PBE+D3(BJ) gives aluminium nitride (under biaxial strain of -1% in the (0001) plane) a direction-averaged hole mass m_h (harmonic mean) of 0.781 mₑ, a strain energy of 3.150 meV/atom and a mean in-plane normal stress in the tension-positive convention of -4.800 GPa.